First-principles data

[PBEsol] clean GaAs(110) surface with an adsorbed In_5 cluster, adsorbed without reacting with the surface (remark: the same calculation in r2SCAN+rVV10 missed its lab check; a larger cell may hold a lower, longer shape; the program warned about an electronic state; the flat form isn't level): energy of the heaped or upright form less the flat-lying form = -0.23 eV
[ωB97M-V//ωB97X-D3(BJ)] gas-phase silylation reaction CuI + SiH₂Cl₂ → Cu(SiHCl₂) + HI (remark: not checked against measurements): reaction enthalpy at 298 K = 101.4 kJ/mol, Gibbs energy of reaction at 100 °C and 1 bar = 100.0 kJ/mol, Gibbs energy of reaction at 200 °C and 1 bar = 99.7 kJ/mol, Gibbs energy of reaction at 300 °C and 1 bar = 99.4 kJ/mol, Gibbs energy of reaction at 400 °C and 1 bar = 99.0 kJ/mol
[HSE06 on r2SCAN geometries] amorphous In-Ga-Zn oxide (In:Ga:Zn = 2:1:3), O atom (bonded to 1 Ga and 2 Zn; 2.86 Å from the defect) at an O vacancy holding two H (charge 0; as two H on metals; the missing O was bonded to 1 Ga and 3 Zn; nearest metals Zn at 1.9 Å, Zn at 2.0 Å, Zn at 2.5 Å, Ga at 3.2 Å and Zn at 3.3 Å) (remark: such values missed their lab check; a learned potential made the glass): quadrupole coupling C_Q of ¹⁷O = 5.09 MHz
[r2SCAN] rutile stannic oxide (P4₂/mnm, No. 136), rhenium replacing tin, most stable configuration of each charge state (remark: the supercell may bias an open shell's anisotropy; not checked against measurements): lowest principal value of the elastic dipole (positive if it expands the crystal) (charge +1, Fermi level at the valence band top) = -7.7 eV, middle principal value of the elastic dipole (positive if it expands the crystal) (charge +1, Fermi level at the valence band top) = -4.8 eV, highest principal value of the elastic dipole (positive if it expands the crystal) (charge +1, Fermi level at the valence band top) = -2.6 eV
[r2SCAN on r2SCAN+rVV10 geometries] hydroxylated (0001) surface of hexagonal La₂O₃ with 10.0 OH groups per nm², C atom (in C6H18N3Zr; bonded to 3 H and N; one of 6 alike) of the adsorbed product of the step O-H* + Zr(NMe2)4 → O-Zr(NMe2)3* + HNMe2, surface concentration Γ = 0.83 nm⁻² (remark: one of several forms of this termination; the surface is metastable, as it has a lower form; the product may have lower forms; a little less sure, as it converged slowly): Bader charge of C (with the core hole, counting its charge) = -0.77 e, adsorbate's gain of Bader electrons with the core hole (which overstates the charge transfer) = 0.12
[HSE06 on r2SCAN geometries] amorphous Ga-Zn oxide (Ga:Zn = 2:1), Ga atom (bonded to 4 O at 1.79 to 1.87 Å) (the lower in coupling of 2 such), defect-free, quenched sample 4 (remark: such values missed their lab check; a learned potential made the glass): quadrupole coupling C_Q of ⁷¹Ga = 12.1 MHz
[transition-state theory with Eckart tunneling on PW6B95-D3(BJ)//ωB97X-D3(BJ)] gas-phase oxidative addition WCp2 + NH3 → WH(NH2)Cp2 (remark: the same calculation in ωB97M-V missed its lab check on rates; needs a change of spin, so may be far slower; another path, which needs no crossing of spins, may set the rate; may be far slower at low pressure; strong spin-orbit coupling is left out): log10 of the rate constant in cm³ molecule⁻¹ s⁻¹ (100 °C, singlet path, high-pressure limit) = -17.2, log10 of the rate constant in cm³ molecule⁻¹ s⁻¹ (200 °C, singlet path, high-pressure limit) = -16.5, log10 of the rate constant in cm³ molecule⁻¹ s⁻¹ (300 °C, singlet path, high-pressure limit) = -15.9, log10 of the rate constant in cm³ molecule⁻¹ s⁻¹ (400 °C, singlet path, high-pressure limit) = -15.5
[harmonic transition-state theory on rev-vdW-DF2] reaction NiCp(NO)* → Ni(NO)* + (Cp)* on Al/Ni-terminated NiAl(110) precovered with 4.3 C2H5 per nm², A = 0.94 nm² (remark: this method missed its lab check on clean surfaces' barriers; the layer rearranges into a higher form than its reference, and a lower one may exist; a lower path may have been missed; only an estimate, as no saddle converged; may be too fast, as any rise to the separated fragments isn't counted): log10 of the forward rate constant in s⁻¹ (200 °C) = -8.3, log10 of the forward rate constant in s⁻¹ (300 °C) = -4.4, log10 of the forward rate constant in s⁻¹ (400 °C) = -1.6, log10 of the reaction probability per collision from the gas (300 °C, if the layer doesn't block it) = -8.3
[r2SCAN] moly disilicide (MoSi₂) (I4/mmm), Os(Mo) (remark: not checked against measurements; may not be converged with the cell's size): solution energy (against bulk Os and bulk Mo) = 0.83 eV
[PBE0-D3(BJ)//ωB97X-D3(BJ)] gas-phase abstraction Ti(N(CH3)2)2Cl2 + O → Ti(CH3NCH2)(N(CH3)2)Cl2 + OH (remark: the same calculation in ωB97M-V missed its lab check on activation energies; the saddle lies below the separated products): activation enthalpy at 298 K (from separated reactants, triplet path) = -205.9 kJ/mol
[HSE06] Ge on Si's site near the interface of SiO2 on Si0.75Ge0.25(110) strained to Si, at a depth of 1.1 Å in amorphous SiO₂ from interface 1, 4-fold coordinated by O (remark: one site in one model): net spin moment (charge state 0) = 0.00 μB, length of the Ge atom's shortest bond, to O (charge state 0) = 1.761 Å, intrinsic atomic orbital (IAO) charge of the Ge atom (charge state 0) = 1.25 e
[HSE06 on r2SCAN geometries] amorphous In-Zn oxide (In:Zn = 5:1), In atom (bonded to 5 O; 3.05 Å from the defect) at interstitial H (charge -1; as a hydroxyl; nearest metals In at 2.6 Å, In at 2.8 Å, In at 2.8 Å, In at 2.8 Å and In at 2.8 Å) (remark: such values missed their lab check, which had only other elements; a learned potential made the glass; it may ionize in a larger cell; metals trap two of the electrons, and in HSE06 such forms are almost never as stable as charge +1; includes a lasting rearrangement of the glass): quadrupole coupling C_Q of ¹¹⁵In = 228 MHz
[PBEsol ΔSCF on HSE06 geometries] Si(111)–SiO₂ interface, Si atom (bonded to 3 O at 1.62 to 1.65 Å and 1 Si at 2.33 Å; 1.5 Å from the defect's centre; 1.7 Å into the amorphous SiO2 from the interface) at an O vacancy (charge 0; 2.5 Å into the amorphous SiO2 from the interface) in a stack (remark: atoms' shifts narrowly missed their lab check; one small model of the interface; the frozen core made Si's shifts 12% too large in test molecules; includes this model's interface dipole): core-level Si 2p binding-energy shift (relative to the mean line inside the Si without the defect) = 2.47 eV, initial-state part of the Si 2p shift (relative to the mean line inside the Si without the defect) = 0.96 eV, final-state (screening) part of the Si 2p shift (relative to the mean line inside the Si without the defect) = 1.51 eV
[PBEsol on r2SCAN geometries] bare θ-TaN(0001), ending in Ta, recoil ejection of N from the surface, N sitting 1.47 Å below the top atom, 6-fold coordinated to substrate Ta, kicked straight out along the normal, lateral cell area 0.89 nm², 0 K (remark: not checked against measurements): frozen-atom removal energy (to take neutral N far away with every atom frozen) = 9.93 eV
[HSE06] ordered AlSb₀.₇₅As₀.₂₅ (P4̄3m), Mn(Al), chemically ordered alloy (remark: this method missed its lab check): highest stable charge = 0.00 e, lowest stable charge = -1 e
[HSE06] cubic boron nitride, C(B)–C(B) complex, charge +1, spin 1/2, about Cs symmetry, nucleus: N with 1 C at 1.42 Å and 2 B at 1.53 Å, 2.09 Å from the atom with the most spin: principal ¹⁴N hyperfine value (smallest in size) = 60.9 MHz, principal ¹⁴N hyperfine value (middle in size) = 61.1 MHz, principal ¹⁴N hyperfine value (largest in size) = 88.2 MHz, core-polarization part of the isotropic ¹⁴N hyperfine coupling = -8.00 MHz
[rev-vdW-DF2//r2SCAN+rVV10] initially bare Au(100), after adsorbing 8.9 S per nm², reaction S(g) → S(surface), 1.34 nm² cell (remark: r2SCAN+rVV10 missed its lab check; a rebuilt layer, which a real surface needn't reach): mean reaction energy (from zero up to this coverage) = -3.46 eV
[r2SCAN+rVV10] bare Cu(111) surface, surface Cu atom (bonded to 9 Cu, and to N of the adsorbate; 0.1 Å above the adsorbate-free surface's top heavy atom) beside intact adsorbed SiH3(NMe2), surface concentration Γ = 1.14 nm⁻²: shortest bond length Cu-Cu = 2.49 Å, longest bond length Cu-Cu = 2.62 Å, bond length Cu-N (to the adsorbate) = 2.18 Å
[ωB97X-D3(BJ)] transition state of the gas-phase protolysis ScCp2Cl + HCl → ScCpCl2 + CpH, along the singlet reaction coordinate: magnitude of the imaginary frequency = 1008 cm-1, total Hirshfeld charge on the first reactant's atoms = 0.03 e
[ωB97M-V/SMD//B3LYP-D4] aqueous Si-Br scission on post-halogen-etch Si (Si(SiH₃)₃-Br cluster) with F⁻ as the attacking species, 1 extra explicit H2O, 1 M etchant, associative mechanism (remark: this method missed its lab check; no saddle was found, so a constrained structure stands in for it; in ωB97M-V/SMD it lies below a neighboring minimum, so is no barrier from that side; with so few waters the separated reactants lie too high, so the etchant seems too reactive): Gibbs energy of the first transition state relative to the separated reactants (Si-F forms, 25 °C) = 17.4 kJ/mol
[ωB97M-V/SMD//B3LYP-D4] the intermediate in the aqueous cleavage of the Si-O bond of Si(OH)3-OSi(OSiH3)3 (a cluster model of SiO2) by acid hydrolysis with H3O⁺, 3 further explicit waters, etchant at 1 mol/L, associative path; at this point: adduct: Si-O Wiberg bond order (bond to the leaving group) = 0.38, intrinsic atomic orbital charge on the central Si = 1.89 e, intrinsic atomic orbital charge on the leaving O = -0.84 e
[CCSD(T)//ωB97X-D3(BJ)] gaseous NbCl5(PH3), name: pentachloro(phosphine)niobium (remark: not checked against measurements; DFT may falsely share the charge between the ion's pieces): adiabatic ionization energy (the cation is in loosely held pieces) = 9.38 eV
[ωB97M-V/SMD//B3LYP-D4 with no outer waters] [Mn(C₂H₇NO)₂(H₂O)₂]²⁺(aq), distorted octahedral, sextet, ligand bound by 2 alcohol OH and 2 amine N, protonated at coordinated alcohol O ×2; ligand, in any protonation state: ethanolamine: Wiberg bond order from Mn to the ligand's amine N = 0.20, Wiberg bond order from Mn to the ligand's alcohol OH = 0.13, Wiberg bond order from Mn to water = 0.15
[r2SCAN molecular dynamics] WSe2, recoiling Se atom, 2H polytype, bonded to 3 W, 150-atom cell at 0 K, at r2SCAN+rVV10's lattice, kicked about 3° off [000-1], 128° from pointing at a bonded neighbour, on a line that passes 0.2 Å from the W atom 4.9 Å ahead, one trajectory after a recoil of 46.9 eV: time of the highest potential energy = 128.7 fs, distance of the struck atom from its site (at the highest potential energy) = 1.80 Å, closest Se-Se approach in the cell = 1.91 Å, closest Se-W approach in the cell = 1.61 Å, closest W-W approach in the cell = 2.70 Å